DFT results

Task: estimate the r2SCAN+rVV10 result for the band of the scissor of CH2 bonded to C and Si (one mode per cell) at the reacting site after the step O-H* + Si(nPr)(OMe)3 → O-Si(nPr)(OMe)2* + MeOH on α-cristobalite SiO2(101) with 4.9 single silanols per nm² (1.6 nm² cell) (remark: such values missed their lab check in r2SCAN+rVV10; the product may have lower forms).
Answer: harmonic frequency 1432 cm-1 and harmonic frequency with H replaced by D 1049 cm-1